compound	symmetry	case	method	result
Cd2MgSe3	P3m1	-	DFT-r2SCAN	lowest q = 0 optical phonon frequency ν_opt (minus sign if imaginary) 22.95 1/cm; Tr(κL)/3 at room temperature 5.579 W m-1 K-1; lattice thermal conductivity perpendicular to the c axis at room temperature 6.331 W m-1 K-1; mean phonon thermal conductivity κph at room temperature, excluding phonon-isotope scattering 5.754 W m-1 K-1
Ir2LiZr	P4/mmm	-	DFT (LDA)	atomic volume 15 Å³/atom
LaAgCdSb2	P3m1	-	HSEsol	computed smallest direct gap 0.919 eV
BN	F-43m	uniaxial strain ε = +1.2% along [001]	PET-OMAD-S (machine-learned potential)	lowest q = 0 optical phonon frequency ν_opt (minus sign if imaginary) 1016 1/cm